{"compound": "Ba2BiTaS6", "space_group": "Fm-3m", "method": "DFT-LDA", "directionally averaged hole effective mass (harmonic mean) [mₑ]": 0.560}
{"compound": "Si2COS", "space_group": "Cc", "system": "-0.8% uniaxial strain along [010]", "method": "WC", "directionally averaged hole effective mass (harmonic mean) [mₑ]": 1.228}
{"compound": "lanthanum scandate", "space_group": "P3m1", "system": "pressure: 4 GPa", "method": "rSCAN", "remark": "doubtful", "directionally averaged hole effective mass (harmonic mean) [mₑ]": 1.979}
{"compound": "tantalum pentoxide", "space_group": "Pmm2", "method": "RPBE", "directionally averaged hole effective mass (harmonic mean) [mₑ]": 1.840}
{"compound": "AgSbCl4", "space_group": "P3m1", "method": "DFT-LDA", "remark": "doubtful", "directionally averaged hole effective mass (harmonic mean) [mₑ]": 1.685}
{"compound": "O8SiSn3", "space_group": "Cmmm", "method": "DFT (PBE)", "directionally averaged hole effective mass (harmonic mean) [mₑ]": 1.598}
{"compound": "lead zirconate", "space_group": "Amm2", "system": "biaxial ε∥ = +1.6%, (010) plane", "method": "DFT-LDA", "directionally averaged hole effective mass (harmonic mean) [mₑ]": 0.582, "elastic strain energy [meV per atom]": 5.004, "mean in-plane normal stress in the tension-positive convention [GPa]": 3.489}
{"compound": "Cl6NaRb2Sb", "space_group": "Fm-3m", "method": "optB88-vdW", "directionally averaged hole effective mass (harmonic mean) [mₑ]": 2.173}
{"compound": "SeSn2Te", "system": "free-standing 2D crystal", "method": "MS2", "directionally averaged hole effective mass (harmonic mean) [mₑ]": 0.089}
{"compound": "KNaNbO6Ta", "space_group": "Pmmm", "method": "vdW-DF", "remark": "doubtful", "directionally averaged hole effective mass (harmonic mean) [mₑ]": 1.782}
{"compound": "InN3Y2", "space_group": "P-3m1", "method": "DFT (PBEsol)", "remark": "doubtful", "directionally averaged hole effective mass (harmonic mean) [mₑ]": 0.560}
{"compound": "Ge5N8Si", "space_group": "F-43m", "method": "DFT (PBE)", "directionally averaged hole effective mass (harmonic mean) [mₑ]": 0.702, "Voigt–Reuss–Hill shear modulus [GPa]": 171.9, "VRH Young's modulus [GPa]": 412.0, "elastic stiffness constant C11 [GPa]": 378.3, "elastic stiffness constant C12 [GPa]": 152.7}
{"compound": "Hf3ZrS4Se4", "space_group": "P3m1", "method": "DFT (r2SCAN)", "directionally averaged hole effective mass (harmonic mean) [mₑ]": 0.319}
{"compound": "AsClF4Sn4", "space_group": "Cm", "method": "DFT-LDA", "remark": "doubtful", "directionally averaged hole effective mass (harmonic mean) [mₑ]": 0.433}
{"compound": "Li3SrAlTe4", "space_group": "P-43m", "system": "+1% biaxial strain in the (001) plane", "method": "DFT-LDA", "directionally averaged hole effective mass (harmonic mean) [mₑ]": 0.700, "elastic strain energy [meV per atom]": 0.921, "mean in-plane normal stress in the tension-positive convention [GPa]": 0.483}
{"compound": "In4SSe3", "space_group": "P3m1", "method": "r²SCAN+rVV10", "directionally averaged hole effective mass (harmonic mean) [mₑ]": 0.250, "Voigt–Reuss–Hill shear modulus [GPa]": 15.54, "VRH Young's modulus [GPa]": 39.50, "elastic stiffness constant C11 [GPa]": 72.54, "elastic stiffness constant C12 [GPa]": 24.73}
{"compound": "MoO3", "system": "sheet, +0.75% biaxial strain in its plane", "method": "GLLB-SC", "directionally averaged hole effective mass (harmonic mean) [mₑ]": 1.345}
{"compound": "N2O3Zr3", "space_group": "Cmc2_1", "method": "DFT (PBE)", "remark": "doubtful", "directionally averaged hole effective mass (harmonic mean) [mₑ]": 1.836}
{"compound": "NbO8TaY2", "space_group": "Immm", "method": "DFT (PBEsol)", "directionally averaged hole effective mass (harmonic mean) [mₑ]": 2.270}
{"compound": "TiO2(B)", "space_group": "C2/m", "system": "+2.4% biaxial strain in the (010) plane", "method": "optB88-vdW", "remark": "doubtful", "directionally averaged hole effective mass (harmonic mean) [mₑ]": 2.774, "experimental value": "unstrained TiO2 (anatase, I41/amd): hole mass 0.8 m_e (298 K)"}
{"compound": "B5InN6", "space_group": "P-62m", "method": "r²SCAN+D3(BJ)", "remark": "doubtful", "directionally averaged hole effective mass (harmonic mean) [mₑ]": 0.732}
{"compound": "Sc3AlO6", "space_group": "R3", "method": "optB86b-vdW", "remark": "doubtful", "directionally averaged hole effective mass (harmonic mean) [mₑ]": 1.354}
{"compound": "GeSiO4", "space_group": "I41md", "system": "+0.75% uniaxial strain along [001]", "method": "DFT (PBEsol)", "directionally averaged hole effective mass (harmonic mean) [mₑ]": 1.238, "elastic strain energy [meV per atom]": 0.697, "σ_uniaxial (tensile > 0) [GPa]": 3.715}
{"compound": "In5Al2P4As3", "space_group": "R3m", "method": "DFT (r2SCAN)", "directionally averaged hole effective mass (harmonic mean) [mₑ]": 0.186}